First-principles data

* C$_{14}$N$_2$H$_6$SeS [P1], at 4.5 GPa: HSE06+D3(BJ) calculated E$_g$^dir 2.212 eV
* BiNa$_5$O$_5$ [C2/m]: DD-r2SCANH calculated E$_g$^dir 3.588 eV
* BiS$_5$Sc$_3$Se [P2$_1$/m]: DFT-HSE06 calculated E$_g$^dir 2.342 eV
* Cs2Rb2AgAuP2 [C2]: DD-PBE0 calculated E$_g$^dir 1.780 eV
* In$_2$MgSe$_2$Te$_2$ [C2], -3.6% biaxial strain in the (001) plane, other dimensions held: rSCAN calculated E$_g$^dir 1.441 eV
* CdHg3Zn4Se8 [P3m1], +1.6% biaxial strain in the (10-10) plane, other dimensions held: DFT-HSE06 calculated E$_g$^dir 0.591 eV, strain-induced change in total energy 5.158 meV/atom, half-trace of the in-plane stress tensor (compression negative) 1.906 GPa
* F$_6$GeLiRb [P312]: GW (G₀W₀@PBEsol) calculated E$_g$^dir 10.91 eV
* AlB$_4$N$_5$ [I$\bar{4}$m2]: RS-DDH calculated E$_g$^dir 5.771 eV
* Ag2HgSiS2Te2 [C2]: evGW0@r2SCAN calculated E$_g$^dir 1.203 eV
* C$_5$H$_6$N$_2$O$_5$ [P$\bar{1}$]: evGW0@r2SCAN calculated E$_g$^dir 5.660 eV
* Pb6STe5 [C2/m], +1% biaxial strain in the (010) plane: DFT-HSE06 calculated E$_g$^dir 1.169 eV
* HfS$_6$Se$_2$Sn$_3$ [P3m1]: HSE06+D3 calculated E$_g$^dir 1.720 eV
* C$_{18}$H$_{16}$Cl$_2$N$_4$Pd [P$\bar{1}$], at 1 GPa: DFT (LDA) calculated E$_g$^dir 2.462 eV
* LiLu$_2$NbO$_6$ [P2$_1$/c], -1.6% biaxial strain in the (010) plane: HISS+SOC calculated E$_g$^dir 6.062 eV
* Na$_2$O [Fd$\bar{3}$m], -1% biaxial strain in the (111) plane: DFT-r2SCAN calculated E$_g$^dir 1.513 eV
* H$_5$InNa$_2$ [P4/mmm]: DFT-HSE06 calculated E$_g$^dir 1.719 eV, hole eff. mass (directional harmonic avg.) 0.714 mₑ
* CN$_2$Pb [P6$_3$/mmc], on the lattice of SnCN2: MGGAC calculated E$_g$^dir 2.232 eV
* As$_2$BaNa$_4$ [R$\bar{3}$m], +3% biaxial strain in the (10-10) plane, other dimensions held: HSE12 calculated E$_g$^dir 1.186 eV
* GeMgN$_4$Sc$_2$ [I$\bar{4}$2m], -1.5% uniaxial strain along [100]: DFT-HSE06 calculated E$_g$^dir 4.373 eV, strain-induced change in total energy 0.851 meV/atom, σ (uniaxial, tension positive) -1.298 GPa
* NaCl-type CdSe, -0.75% uniaxial strain along [001]: DFT-HSE06 (remark: doubtful) calculated E$_g$^dir 1.799 eV [observed: unstrained CdSe (P63mc): band gap = 1.74 eV (300 K)]
* CaCuS$_3$Sc [Cmcm]: RS-DDH calculated E$_g$^dir 2.053 eV
* GeSe$_2$ [Fdd2], +2.4% biaxial strain in the (100) plane: DFT-r2SCAN calculated E$_g$^dir 1.949 eV [observed: unstrained GeSe2 (P21/c): band gap = 2.5 eV (crystalline)]
* chalcopyrite AgGaS$_2$, +3% uniaxial strain along [100]: DFT-HSE06 calculated E$_g$^dir 2.269 eV, strain-induced change in total energy 2.615 meV/atom, σ (uniaxial, tension positive) 1.354 GPa [observed: unstrained AgGaS2 (I-42d): band gap = 2.62 eV (298 K)]
* Ge2SeTe [P21/m]: HSE06@PBE (remark: doubtful: the k-points may have missed a band edge, or a crossing of bands) calculated E$_g$^dir 0.523 eV